Computed values

Compound & Space group & Case & Theory & Remark & Result \\
\hline
clean GaP (110) & - & reaction Mg(C5H5)2(g) → MgC5H5* + C5H5* (dissociative adsorption; MgC5H5 goes to the P atom and C5H5 to the Ga atom) at two bonded surface atoms (bare Ga and bare P), 1.25 nm² slab cell & r²SCAN+rVV10 & not checked against measurements & adsorption energy before reaction (negative if bound) -1.21 eV; reaction energy (from the separated reactants to the product) -0.64 eV \\
an adlayer of atomic Br on Hf/N-terminated HfN(100) & - & 1.03 nm² cell & optB88-vdW//rev-vdW-DF2 & not checked against measurements; a forced packing, past saturation; the program warned about an electronic state & mean formation energy per adsorbate (9.7 per nm², against Br2(g)) -2.25 eV \\
a-InGaZnO4 (cooling rate 3 K/ps) & - & In atom (bonded to 5 O; to 6 O without the defect; 2.69 Å from the defect) at an O vacancy holding one H (charge +1; as H on metal; the missing O was bonded to 3 In and 1 Zn; nearest metals Zn at 2.0 Å, In at 2.0 Å, In at 2.7 Å, In at 3.1 Å and Ga at 3.3 Å) & r²SCAN & not checked against measurements; a learned potential made the glass; without the cell's charged background, about 0.2 eV higher per unit of positive charge; with the core hole its sign may differ & initial-state In 1s binding-energy shift (relative to its element's mean in the defect-free film) 0.38 eV; initial-state In 1s binding-energy shift (relative to the same atom without the defect) 0.01 eV \\
layer of atomic F on the Si-terminated tetragonal MoSi2(112) surface & - & 4.8 × 10¹⁴ F atoms/cm² & r²SCAN+rVV10 on rescaled rev-vdW-DF2 geometries & the same calculation in rev-vdW-DF2 missed its lab check on pure metals & mean adsorption energy per F atom (F taken from gaseous HF minus ½ H2, negative if exothermic) -1.72 eV \\
am-Ga2O3 & - & Ga atom (neighbours O at 1.82, 1.87, 1.87 and 1.89 Å; nearest metal Ga at 2.82 Å; 2.04 Å from the defect) at an O vacancy (charge +1; the missing O was bonded to 3 Ga; nearest metals Ga at 1.9 Å, Ga at 2.0 Å, Ga at 2.2 Å, Ga at 3.1 Å and Ga at 3.3 Å) & LAK on r²SCAN geometries & a learned potential made the glass; this form is never the stable one in HSE06 & net s spin on the atom (in its PAW sphere) 0.006 electrons; net p spin on the atom (in its PAW sphere) 0.004 electrons; net d spin on the atom (in its PAW sphere) 0.006 electrons \\
amorphous hydrogenated carbon (a-C:H) containing 36 at.% hydrogen (C96H54 model) & - & one Ar atom, passing through the 24-membered carbon ring at one cell's bottleneck, centered 1.72 Å from the nearest atom of the glass before gas insertion, closest approach Ar to H 2.09 Å & r²SCAN+rVV10 & not checked against measurements; the glass is a bond-switching model & barrier to permeation (highest point of the easiest path through the glass, relative to the free gas) 1.59 eV; barrier to diffusion (highest point of the easiest path through the glass, relative to the lowest site) 1.87 eV; zero-point correction to the barrier to permeation 0.02 eV \\
free-standing fluorite (Fm-3m) CeO2(111) slab with 5 cation layers & - & after adsorption of 1 H2O per 51 Å² on each of the two surfaces & r²SCAN+rVV10 & not checked against measurements; sensitive to the arrangement of H & magnitude of the difference between its faces' vacuum levels 0.01 eV; change in ionisation energy from the bare film (from the bulk band edge, mean of both faces) 0.05 eV \\
first intermediate (INT1) of the Si(OSiH3)(OH)2-OH + HF2⁻ reaction in water (Si–O bond cleavage, cluster model of SiO2) & - & 3 further explicit waters, etchant at 1 mol/L, associative path; at this point: adduct & ωB97M-V/SMD//B3LYP-D4 & - & Si-O Wiberg bond order (bond to the leaving group) 0.66; intrinsic atomic orbital charge on the central Si 1.90 e; intrinsic atomic orbital charge on the leaving O -0.89 e; Si-F Wiberg bond order (new bond) 0.47 \\
gas-phase reaction Mo(cyclo[CH2CHCHCHCHCHCH])(CO)2 + cyclo[NHSiH2NHSiH2] → MoH(cyclo[CH2CHCHCHCHCHCH])(cyclo[NSiH2NHSiH2])(CO)2 & - & second reactant: a molecular model of a silazane ring of two Si; surface modeled: silicon nitride & ωB97M-V//ωB97X-D3(BJ) & - & Eckart tunneling factor at the highest transition state (100 °C) 1.5; Eckart tunneling factor at the highest transition state (200 °C) 1.3; Eckart tunneling factor at the highest transition state (300 °C) 1.2; Eckart tunneling factor at the highest transition state (400 °C) 1.2 \\
alpha-Al2O3 & R-3c & Si on Al's site next to a vacancy of O, charge -2, spin 1/2, about C1 symmetry, nucleus: O with 3 Al at 1.78 to 1.85 Å, 2.37 Å from the atom with the most spin & DD-PBE0 on HSE06 geometries & - & isotropic ¹⁷O hyperfine coupling a -83.7 MHz; axial ¹⁷O hyperfine coupling b (A∥ = a + 2b) -10.7 MHz; net spin on the atom (in its Voronoi cell) 0.080 electrons \\
polar orthorhombic HfO2 & #29 & gold at an interstitial site, under the most favourable growth conditions for the dopant, Δμ_Au = 0 eV relative to the elemental phase & r²SCAN with HSE06 band edges & a lower state may be missing; not checked against measurements & formation energy with Fermi level at valence band top (charge +3) 1.18 eV; formation energy with Fermi level at valence band top (charge +2) 2.82 eV; formation energy with Fermi level at valence band top (charge +1) 4.43 eV; formation energy with Fermi level at valence band top (charge 0) 8.01 eV; formation energy with Fermi level at valence band top (charge -1) 11.04 eV; formation energy with Fermi level in mid gap 7.47 eV \\
short-circuited capacitor of tetragonal P4mm KNbO3(001) with Co-terminated CoAl(001) electrodes & - & monodomain ferroelectric of 17 cation planes with NbO2 terminations, CsCl-type CoAl epitaxially strained to it, atomically sharp interfaces, planes counted from the interface with negative bound polarization charge & r²SCAN+rVV10 & not checked against measurements & mean cation Bader charge in cation plane 7 2.87 e; mean cation Bader charge in cation plane 8 0.83 e; mean cation Bader charge in cation plane 9 2.87 e; mean cation Bader charge in cation plane 10 0.83 e; mean cation Bader charge in cation plane 11 2.87 e; mean cation Bader charge in cation plane 12 0.83 e \\
Cu & #225 & impurity-diffusion jump of one rhodium atom into a neighboring copper vacancy, jump distance 2.53 Å, fractional displacement (0, 0.5, 0.5) & GGA-PBEsol & not checked against measurements & energy barrier 1.11 eV \\
Si–O bond hydrolysis of Si(CH3)3-OSi(CH3)3 in water & - & direct pathway with no adduct intermediate, in pure water, 3 extra water molecules treated explicitly & ωB97M-V/C-PCM//B3LYP-D4 & this method missed its lab check & Gibbs energy of the reactant complex relative to the separated reactants (25 °C) 28.4 kJ/mol; Gibbs energy of the transition state relative to the separated reactants (Si-O forms, Si-O breaks and 4 H transfers, 25 °C) 175.7 kJ/mol; Gibbs energy of the product complex relative to the separated reactants (25 °C) 31.6 kJ/mol \\
diamond cubic Si & Fd-3m & In on Si's site next to a vacancy of Si, in the lowest form on its migration path & HSE06 & the same calculation in r2SCAN missed its lab check & lowest principal value of the elastic dipole (positive if it expands the crystal) (charge 0) -17.1 eV; middle principal value of the elastic dipole (positive if it expands the crystal) (charge 0) -5.3 eV; highest principal value of the elastic dipole (positive if it expands the crystal) (charge 0) 0.4 eV \\
wurtzite AlN & P63mc & Mg on Al's site next to a vacancy of Al, in the lowest form on its migration path & r²SCAN & the pair may not be bound; a rival form or path lies close; not checked against measurements & lowest principal value of the elastic dipole (positive if it expands the crystal) (charge -4, Fermi level at the valence band top) -12.0 eV; middle principal value of the elastic dipole (positive if it expands the crystal) (charge -4, Fermi level at the valence band top) 34.3 eV; highest principal value of the elastic dipole (positive if it expands the crystal) (charge -4, Fermi level at the valence band top) 35.1 eV \\
amorphous SiO2 film surface with an areal OH density of 4.1/nm² & - & reaction PH3 → PH2* + H* (with the H going to the surface's O, opening one of the surface's Si-O bonds), lateral cell area: 1.45 nm² & r²SCAN+rVV10 & not checked against measurements; one patch of a glass that a learned potential made; the slab has a lower form & reaction energy (from the separated reactants to the adsorbed products) 0.66 eV \\
the reaction Co(CH3N(CH2)CH2CH2N(CH3)CH3)* → Co* + CH3N(CH2)CH2CH2N(CH3)CH3* on Co/Si-terminated CoSi(100) & - & - & optB88-vdW//rev-vdW-DF2 & the same calculation in rev-vdW-DF2 missed its lab check; DFT didn't follow the whole path & activation barrier from the adsorbed reactant 2.07 eV \\
gas-phase dissociative ionization e⁻ + 2-C5F8 → CF3CCCF2CF2⁺ + F + 2 e⁻ & - & parent molecule: octafluoro-2-pentyne & r²SCAN-D4//ωB97X-D3(BJ) & - & thermochemical threshold energy at 0 K 14.09 eV \\
gas-phase silylation reaction SiH2I2 + SiH4 → SiH3SiH2I + HI & - & - & ωB97X-D3(BJ) & - & Si-Si distance (new bond in the first product) 2.32 Å; Si-Si Mayer bond order (new bond in the first product) 0.94; Hirshfeld charge on the Si at the reaction site in the first product 0.19 e; H-I distance (new bond in the second product) 1.61 Å; H-I Mayer bond order (new bond in the second product) 0.99 \\
clean TiN(100) & - & reaction MoCl5 → MoCl5* (between the inhibitors) at a full inhibitor layer of 1-hexyne (bound by BuCCH → C6H9* + ½ H2; 5.6 per nm²), lateral cell area: 1.78 nm² & r²SCAN+rVV10 & not checked against measurements; the adsorbed precursor is ionized, so this holds only at about one per cell; the inhibitors move aside, over an unknown barrier; the top may be a constrained point on the way into the layer & activation barrier (from the adsorbed state) 0.80 eV \\
amorphous 4:1:1 indium-gallium-zinc oxide & - & In atom (bonded to 5 O; 3.91 Å from the defect) at an O vacancy holding one H (charge +1; as H on metal; the missing O was bonded to 3 In and 1 Ga; nearest metals In at 2.2 Å, In at 2.2 Å, In at 2.3 Å, Ga at 2.4 Å and In at 3.1 Å) & HSE06 on r²SCAN geometries & such values missed their lab check, which had only other elements; a learned potential made the glass & quadrupole coupling C_Q of ¹¹⁵In -88 MHz \\
short-circuited TiN(111)/Pca2_1-Hf0.5Zr0.5O2(001)/TiN(111) heterostructure with each electrode terminated by its Ti plane & - & 4 cation planes thick, ordered alloy, rock-salt TiN strained to fit the film, abrupt single-domain model, polarization counted from cubic fluorite, polarity named as it started, planes counted from the interface that the polarization points away from & r²SCAN+rVV10 & not checked against measurements; the film didn't stay uniform, so its phase and any polarization are only the starting ones & out-of-plane polar cation-anion offset in cation plane 2 0.20 Å; out-of-plane polar cation-anion offset in cation plane 3 0.14 Å \\
Al/Ni-terminated NiAl(110) with one Al atom 2.1 Å below the surface replaced by F & - & F does not stay on-site when relaxed & rev-vdW-DF2 & this method missed its lab check on pure metals; metastable, as a structure with a displaced host atom lies over 1 eV lower & substitution energy (F taken from gaseous HF minus ½ H2, Al returned to solid Al) 3.62 eV; segregation energy (from the like site 4.2 Å deep, negative if this site is favored) 0.19 eV \\